DFT results

RbNaTl2Br4 (P2/m) / r2SCAN+rVV10 / valence-band hole effective mass at an angle of 7° to the reciprocal axis c*: 0.80 m_0 / effective hole mass along a direction 7° from the a axis: 2.1 m_0 / hole effective mass along [010]: 2.2 m_0
tetragonal RhBa3O5 (P4/mbm) / DFT-r2SCAN / spin splitting between the valence band edges: 0.17 eV / CBM offset between the two spin channels: 3.07 eV
Zr6SbN (R-3) / DFT-r2SCAN / V/N: 20 Å^3/atom
trigonal NpAg2Rb3Br9 (P-3m1) / r2SCAN+U / absolute value of the spin moment μ_S at the Np site (SOC included): 2.91 μ_B